Calculated properties

diamond cubic Si (Fd-3m), silicon vacancy adjacent to a silicon vacancy, charge +1, spin 1/2, about C2h symmetry, nucleus: Si with 4 Si at 2.35 to 2.37 Å, 3.8 Å from the atom with the most spin, mean of 2 alike by r2SCAN on HSE06 geometries (remark: the ground state is unsure; not the lowest state that a search found) => local spin population from Voronoi analysis 0.024 electrons
amorphous Si3N4 with surface densities of 4.3 NH2 and 4.3 NH per nm², tetrakis(dimethylamido)hafnium adsorbed on a full inhibitor layer of butyltrihydroxysilane (bound by Si(nBu)(OH)3 + NH2* → SiC4H11O3* + NH3; 3.4 per nm²), less one molecule per cell,, 1.16 nm² cell by optB88-vdW//r2SCAN+rVV10 (remark: not checked against measurements; one patch of a glass that a learned potential made; the reference layer relaxed to a lower form; the slab has a lower form) => energy of molecular adsorption, with negative values meaning bound -1.67 eV
CH2CH2OH adsorbed on Pt(111) by rev-vdW-DF2 => minimum adsorbate–surface C–Pt distance 2.08 Å, minimum adsorbate–surface O–Pt distance 2.30 Å, longest carbon-hydrogen bond length in the adsorbate 1.11 Å, C–C bond length in the adsorbate 1.51 Å, r(C–O) within the adsorbate 1.46 Å, r(O–H) within the adsorbate 0.98 Å
free pair of neutral fluorine and iodine atoms, lowest electronic state found by scalar-relativistic r2SCAN => highest occupied molecular orbital energy at a separation of 1.8 Å -6.91 eV
clean InP(110), O atom (bonded to H and C, and to In of the surface) of intact adsorbed EtOH, coverage 0.68 per nm² by r2SCAN ΔSCF on r2SCAN+rVV10 geometries (remark: not checked against measurements) => core-level O 1s binding-energy shift (relative to O bonded to H and C in gaseous EtOH) -0.70 eV, initial-state part of the O 1s shift (relative to O bonded to H and C in gaseous EtOH) 1.94 eV, final-state (screening) part of the O 1s shift (relative to O bonded to H and C in gaseous EtOH) -2.64 eV
Mo3B2 (P4/mbm) by DFT-r2SCAN => a 6.0109 Å, cell length c 3.1444 Å; vs measured: a = 6, c = 3.15 Å (U3Si2 type)
NH3 adsorbed on Ru(10-15) by rev-vdW-DF2 => minimum adsorbate–surface N–Ru distance 2.18 Å, longest nitrogen-hydrogen bond length in the adsorbate 1.03 Å
conversion of adsorbed CH3N(CH)CH2 and adsorbed oxygen into adsorbed CH3N(C)CH2 and adsorbed OH on Mo(110) by RPBE//rev-vdW-DF2 (remark: not checked against measurements) => surface reaction energy ΔE, each adsorbate in its own cell 0.74 eV
Sc(C4H4O6)(H2O)4⁺ (aq), pentagonal bipyramidal, singlet, ligand bound by 1 alcohol OH and 2 carboxyl O, protonated at alcohol O and coordinated alcohol O; ligand, in any protonation state: L-tartrate by B3LYP-D4/C-PCM with no outer waters => d_min(Sc–O_carboxyl) 2.052 Å, maximum Sc–O(carboxyl) bond distance 2.126 Å, bond length from Sc to the ligand's alcohol OH 2.281 Å, distance from Sc to the nearest coordinated water oxygen 2.182 Å, largest Sc–Ow bond distance 2.221 Å
porous organosilica glass (SiCOH) with Me/Si = 2/3 (simulation cell: Si27C18O45H54), reaction Si-CH3 + HF → Si-F + CH4 of one molecule with one Si-CH3 bond, at one 1.84 Å bond picked as typical, with the attacked Si bonded to 3 O and 1 C, and the leaving C to 3 H and 1 Si at angles of 111°, 111° and 111° to the bond by rev-vdW-DF2 on r2SCAN+rVV10 geometries (remark: the same calculation in r2SCAN+rVV10 missed its lab check on reaction energies; the glass is a bond-switching model) => E(reacted glass) + E(gas-phase by-product) − E(pristine glass) − E(gas-phase reactant) -1.32 eV
Au (Fm-3m), unsupported (100) film with a thickness of 1.24 nm, made, 6 atomic layers by DFT-r2SCAN => density of states at the Fermi level 0.265 states/(eV atom)
beta-Ga2O3, gold dopant on a gallium site, octahedral Ga site, charge +2 by DFT-PBEsol => minimum principal value of the onsite force-constant tensor Φii of the gold atom 39.5 eV/Å², intermediate principal on-site spring constant k_mid of gold 48.1 eV/Å², on-site force constant of Au along the stiffest direction 51.2 eV/Å²
the aqueous oxidation of the Ge-Ge bond of GeH2(OH)-GeH3 (a cluster model of germanium) by peracetic acid, 3 further explicit waters, etchant at 1 mol/L, multistep oxidation by ωB97M-V/SMD//B3LYP-D4 (remark: this method missed its lab check; probably too high, as this functional overestimates saddles with a long O-O bond) => Gibbs free energy of TS2 (Ge–O bond formation, Ge–Ge and O–O bond cleavage, 4 H transfers) relative to the separated reactants at 25 °C 109.7 kJ/mol
methylated amorphous SiO2 (a model of SiOCH), with 2.8 Si-CH3 and 1.4 OH per nm², reaction O-H* + RuCp2 → O-Ru(C5H5)* + CpH (RuCp2 = bis(cyclopentadienyl)ruthenium) at a full inhibitor layer of acetic acid (bound by AcOH + OH* → C2H3O2* + H2O; 0.7 per nm²), 1.45 nm² cell by HSE06-D3(BJ)//r2SCAN+rVV10 (remark: not checked against measurements; one patch of a glass that a learned potential made; the slab may have a lower form) => TS energy relative to separated reactants 2.09 eV, activation energy from the adsorbed state 2.74 eV, transition-state energy difference between the inhibited and uninhibited surfaces (inhibited − uninhibited, each at its best site) 0.63 eV, ΔE_rxn (separated reactants → adsorbed products) 1.30 eV, reaction energy between isolated reactants and isolated products 2.60 eV
bare W(110), WCl5 adsorbed on a full inhibitor layer of acetylacetone (enol) (bound by Hacac → C5H7O2* + ½ H2; 2.7 per nm²), less one molecule per cell,, 1.48 nm² cell, gas at 10 Pa by transition-state theory on rev-vdW-DF2//r2SCAN+rVV10 (remark: not checked against measurements; with estimated vibrations) => base-10 logarithm of the equilibrium fractional coverage of the intact adsorbate at 400 °C, without reactions 0.0
bare Ru(0001) as against amorphous HfO2 with 6.7 × 10¹⁴ OH/cm², initial uptake of bis(ethylcyclopentadienyl)ruthenium after the inhibitor butanal (100 Pa; a full layer wherever it stays), precursor at 10 Pa by transition-state theory on rev-vdW-DF2//r2SCAN+rVV10 (no better than guessing on published processes) (remark: this method missed its lab check on sticking probabilities; first steps on ideal surfaces, not a film's selectivity; one patch of a glass that a learned potential made; this approach missed its lab check on selectivity; uptake on HfO2 is rough; uptake on Ru(0001) is rough) => log10(R_Ru(0001)/R_HfO2) for uptake at 150 °C 2.6, log10(R_Ru(0001)/R_HfO2) for uptake at 250 °C 1.7, log10(R_Ru(0001)/R_HfO2) for uptake at 350 °C 1.5
O incorporated interstitially just under the mixed Al–Ir termination of IrAl(110), the most weakly bound atom of an adsorbed layer of 5.9 O atoms/nm² (3 per cell), with the others left on the surface, most stable site 2.15 to 4.3 Å deep by BEEF-vdW on rescaled rev-vdW-DF2 geometries (remark: the same calculation in rev-vdW-DF2 missed its lab check on pure metals; a whole plane shifted sideways, so it may depend on the slab's size) => relative energy vs. surface O 3.76 eV
otherwise hydrogen-covered germanium (001)-(2×1) surface, reaction Cl* + H* → HCl(g) (recombinative desorption) at the two atoms of one dimer (Ge-Cl and Si-H), 2.56 nm² cell by r2SCAN+rVV10 (remark: this method missed its lab check on barriers; the saddle may be that of another motion) => reaction barrier 2.33 eV, activation energy of the reverse reaction starting from the adsorbed products 0.01 eV, overall reaction barrier, maximum energy rise from any state to a subsequent state, including product desorption 2.46 eV
gas-phase electron-impact dissociative ionization NbI + e⁻ → Nb⁺ + I + 2e⁻ by ωB97M-V//ωB97X-D3(BJ) (remark: not checked against measurements; includes a large, rough spin-orbit shift; an atom's spin-orbit lowering may be too small) => reaction threshold energy from thermochemistry at 0 K 9.69 eV
amorphous Al2O3 with 7.2 OH per nm², reaction Mo(CO)6 → Mo(CO)5* + CO at a full inhibitor layer of methanethiol (bound by MeSH + OH* → CH3S* + H2O; 4.5 per nm²), 1.11 nm² cell, gas at 10 Pa by transition-state theory on ωB97M-V//r2SCAN+rVV10 (remark: not checked against measurements; from a constrained structure, not a true saddle; one patch of a glass that a learned potential made; the slab has a lower form; with estimated vibrations) => log10 of the rate constant from the adsorbed state in s⁻¹ at 250 °C -14.9
free pair of neutral chromium and indium atoms, lowest electronic state found, relative to the separate atoms by scalar-relativistic Hartree-Fock (remark: not checked against measurements) => interaction energy at a separation of 1.2 Å 71.90 eV, interaction energy at a separation of 1.3 Å 48.85 eV, interaction energy at a separation of 1.4 Å 33.25 eV, interaction energy at a separation of 1.5 Å 22.82 eV, interaction energy at a separation of 1.6 Å 15.80 eV, interaction energy at a separation of 1.8 Å 7.591 eV
low-density amorphous InGaZnO4 (5.24 g/cm³), Zn atom (neighbours O at 1.88, 1.89 and 1.91 Å; nearest metal Ga at 3.02 Å; 2.06 Å from the defect) at an O vacancy (charge +1; the missing O was bonded to 2 Ga and 1 Zn; nearest metals Ga at 1.8 Å, Zn at 2.1 Å, Ga at 2.5 Å, In at 3.4 Å and In at 3.7 Å) by LAK on r2SCAN geometries (remark: a learned potential made the glass; this form is never the stable one in HSE06) => s-projected atomic spin population (PAW sphere) -0.001 electrons, p-projected spin density integrated over the atomic PAW sphere 0.009 electrons, net spin of d character in the atom's projector augmented-wave sphere 0.016 electrons
amorphous Ga-Zn oxide (Ga:Zn = 1:1), Zn atom (bonded to 4 O; 3.68 Å from the defect) at interstitial H (charge +1; as a hydroxyl; nearest metals Ga at 2.4 Å, Ga at 2.5 Å, Ga at 2.5 Å, Zn at 2.6 Å and Zn at 2.7 Å) by DFT-r2SCAN (remark: not checked against measurements; a learned potential made the glass; without the cell's charged background, about 0.2 eV higher per unit of positive charge; with the core hole its sign may differ) => initial-state Zn 1s core-level binding energy shift relative to the Zn average in the defect-free film 0.39 eV, initial-state chemical shift of the Zn 1s XPS binding energy from the same atom's defect-free value 0.06 eV
alpha-AlF3 (R-3c), antimony dopant on an aluminum site by DFT-HSE06 (remark: a charge may not be stable) => zero-phonon line (ZPL) for electron capture at q = +1 6.46 eV, reorganisation energy λ for electron capture by a centre of charge +1 2.17 eV, average phonon energy for electron capture in charge state +1 83 meV, lower limit of the Huang-Rhys parameter for electron capture at q = +1 26.3, configuration-coordinate crossing-point barrier for electron capture by the +1 charge state 2.11 eV, photoluminescence peak energy for radiative recombination of a conduction-band electron with the defect in charge state +1 4.29 eV